We ran r2SCAN+U on Ba2 Mn2 O5 in I4/mmm and found that its volume per atom is 14.1 Å3/atom. We ran r2SCAN on Gd2Mg3Al in R-3m and found that its volume per atom is 24.6 Å3/atom. When Tl2HgO2 in C2/m is calculated with r2SCAN+rVV10, the volume per atom is 21.4 Å3/atom. When Ba3 Fe2 H4 O9 in P1 is calculated with r2SCAN+rVV10, the volume per atom is 10.9 Å3/atom.